First-principles data

Calculations on Mg₃ICl₅ [P31m] with LDA yield a computed largest Eg near the Fermi energy of 4.420 eV and a computed occupied-unoccupied gap of 4.420 eV.

With r²SCAN, we obtain for Hf₂N₂O [C2/m] a computed largest Eg near the Fermi energy of 2.382 eV and a computed occupied-unoccupied gap of 2.382 eV.